{"formula": "Si", "case": "substitutional Nb impurity (NbSi), most favourable atomic arrangement for each defect charge", "xc": "DD-r2SCAN", "relaxation volume (charge -1, Fermi level at the valence band top) [Å³]": 9.9, "relaxation volume (charge -1, Fermi level at the conduction band bottom) [Å³]": 12.6, "slope of the formation energy with tensile biaxial strain in the (001) plane (charge -1, Fermi level at the valence band top) [meV/%]": -77, "slope of the formation energy with tensile strain under uniaxial stress along [110] (charge -1, Fermi level at the valence band top) [meV/%]": -36}
{"formula": "the aqueous cleavage of the Si-N bond of Si(OSiH3)2(OH)-NHSiH3 (a cluster model of silicon oxynitride) by HF with H3O⁺", "case": "3 further explicit waters, etchant at 1 mol/L, its parts already together, associative path", "xc": "PBE0-D3(BJ)/SMD//B3LYP-D4", "remark": "this method missed its lab check; the change with temperature is unreliable; ωB97M-V's Si-N barriers are far below those from measured etch rates", "log10 of the Eyring rate per bond in s⁻¹ (80 °C, 1 mol/L of preassociated etchant)": 6.1}
{"formula": "reaction TaCl5(g) + 11 SiH2Cl2(g) → TaSi2(s) + 9 SiHCl3(g) + 13/2 H2(g)", "xc": "CCSD(T) with measured sublimation enthalpies and rev-vdW-DF2's formation energy of the solid", "reaction enthalpy at 298 K [eV]": -2.80}
{"formula": "4H-SiC", "sg": "P63mc", "case": "Ir dopant on a Si site (IrSi), h configuration on the Si sublattice, M(q = +1) = 0 μ_B, M(q = 0) = 1 μ_B", "xc": "r2SCAN", "remark": "from an extrapolated curve; such barriers missed their lab check, and real ones can be far lower", "classical capture barrier from the configuration-coordinate curves (electron capture at charge +1) [eV]": 0.70}
{"formula": "Ir(111), with a quarter layer of O in fcc hollows (2×2)", "case": "C atom (bonded to 3 H and N; C-N 1.35 Å; one of 2 alike) of intact adsorbed ZrCp(NMe2)3, coverage 0.98 per nm²", "xc": "RPBE ΔSCF on r2SCAN+rVV10 geometries", "remark": "not checked against measurements", "core-level C 1s binding-energy shift (relative to C bonded to 3 H and N in gaseous ZrCp(NMe2)3, after adding the adsorbate-free surface's work function) [eV]": -0.72}
{"formula": "CF2 on amorphous SiO2 carrying OSiMe3 and OH at 2.1 and 2.1 per nm², respectively", "case": "not dissociated, surface concentration 0.69E14 cm-2", "xc": "r2SCAN+rVV10", "remark": "one small patch, and a learned potential made the glass; the surface is metastable, as it has a lower form; at best metastable, as a reacted form is lower in r2SCAN+rVV10", "shortest nonbonded distance from adsorbate C to surface H [Å]": 2.23, "largest change in C-F bond length on adsorption [Å]": -0.009}
{"formula": "amorphous Rh2Si", "case": "melt-quenched", "xc": "PBEsol", "remark": "a learned potential made the glass", "density [g/cm³]": 9.58, "volume change from the Pnma crystal with as many atoms (uncertain by 0.5 points or more) [%]": 4.1}
{"formula": "post-reactive complex for Al(CH3)2Cl + AlH3 → AlH(CH3)2 + AlH2Cl (ligand exchange, gas phase)", "case": "multiplicity = 1", "xc": "PBE0-D3(BJ)//ωB97X-D3(BJ)", "remark": "not checked against measurements", "enthalpy at 298 K relative to the separated reactants [kJ/mol]": -136.0}
{"formula": "Al3Ti", "sg": "I4/mmm", "case": "off-center Cl on the Ti site, D0₂₂ phase", "xc": "PBEsol + defect scattering theory", "remark": "not checked against measurements", "residual resistivity in the dilute limit (averaged over directions) [μΩ cm per at.%]": 41.9}
{"formula": "non-polar orthorhombic (Pbcn) HfO2 with Ba on 9.38% of the cation sites and compensating vacancies on 4.69% of the O sites", "case": "stress-free, one quasi-random Hf29Ba3O61 cell", "xc": "r2SCAN+rVV10", "effective coordination number of Ba": 6.9, "mean bond length of Ba [Å]": 2.618, "effective coordination number of Hf": 5.8, "mean bond length of Hf [Å]": 2.094, "effective coordination number of O": 2.9, "mean bond length of O [Å]": 2.100}
{"formula": "H transfer from adsorbed Si2H6 to the surface, leaving adsorbed SiH3SiH2, on Si-terminated C54-TiSi2(111) already bearing 3.7 N(CH3)2 per square nanometer", "case": "surface cell area 1.36 nm²", "xc": "optB88-vdW//rev-vdW-DF2", "remark": "not checked against measurements; an adsorbed state may be short-lived; it may split as it lands", "reaction energy (each species adsorbed separately) [eV]": -0.23}
{"formula": "H-free amorphous silicon oxycarbide with 9 at.% C (Si42C10O64 model)", "case": "reaction Si-C + HF → Si-F + H-C of one molecule with one Si-C bond, at one 2.05 Å Si–C bond selected for a low transition-state energy, attacked Si coordinated by 2 O and 2 C, leaving C by 4 Si at 100°, 101° and 113° to that bond", "xc": "transition-state theory on r2SCAN+rVV10", "remark": "not checked against measurements; the glass is a bond-switching model; no tunnelling or back reaction", "log10 of the prefactor in s⁻¹ (including the zero-point term, 25 °C)": 12.6, "log10 of the rate constant in s⁻¹ (once the molecule is beside the bond, 400 °C)": 2.8, "log10 of the rate per bond in s⁻¹ (in equilibrium with the gas at 1 bar, 400 °C)": -0.8, "log10 of the prefactor in s⁻¹ (including the zero-point term, 400 °C)": 12.1, "log10 of the rate constant in s⁻¹ (once the molecule is beside the bond, 900 °C)": 6.6, "log10 of the rate per bond in s⁻¹ (in equilibrium with the gas at 1 bar, 900 °C)": 2.0}